First-principles data

[r2SCAN meta-GGA] asymmetric coincidence-site-lattice GB in bcc Mo, Σ = 75, 52.2°, (3 -4 0)/(2 -11 10), with O interstitial, site 73 of 142, sorted from most to least stable with an ML potential, 0.67 solute atoms nm⁻²: shortest oxygen-molybdenum distance = 1.99 Å, O solute Bader net charge = -1.25 e, Voronoi volume of the O solute = 10.8 Å³